Calculated properties

CO2 (space group #154), at 5 GPa / PBEsol / electron effective mass 1.06 electron masses
ZrS2 (space group #29) / PBE / electron effective mass 0.82 electron masses
ScGa4InN6 (space group #8), in the unit cell of InGa4AlN6 / revPBE / electron effective mass 0.20 electron masses
Cs2CdSe2O6 (space group R-3m), +1.5% biaxial strain in the (10-10) plane / MS2 / electron effective mass 0.66 electron masses
ScY2LaO6 (space group #8) / PBE / electron effective mass 1.29 electron masses
ordered ZnSn0.5Ge0.5O3 (space group #146), +1.6% (10-10) biaxial strain, out-of-plane dimension fixed / PBEsol / electron effective mass 0.18 electron masses
Sc2GaAlO6 (space group Cm) / PBEsol / electron effective mass 0.50 electron masses
InS (space group C2/m) / rSCAN / electron effective mass 0.27 electron masses; vs measured: InS (orthorhombic, Pnnm): electron mass = 0.4 m_e